PBEsol gives the (10-10) surface of TaMoN2 [P-3m1] (7.5 Å film) a surface energy per unit area of 2.37 J m⁻².

PBEsol predicts that hcp yttrium(10-11) surface (d_slab = 5.4 Å) has a surface energy per unit area of 1.04 J m⁻².

PBEsol predicts that the (110) surface of Ru2GeSi [P4/mmm] (8.3 Å film) has a surface energy per unit area of 1.74 J m⁻².

PBE gives the (110) surface of Ta2MoCo [Fm-3m] (4.5 Å film) a surface energy per unit area of 2.43 J m⁻².